Simulation summary

[r2SCAN+rVV10] SiMe4 adsorbed on Si0.5Ge0.5(100), with OH on each dimer's Si and H on its Ge, on alternate sides of the row, coverage 0.82 per nm², intact (remark: one random arrangement of the alloy): smallest interatomic distance between non-bonded adsorbate C and surface H atoms = 2.44 angstrom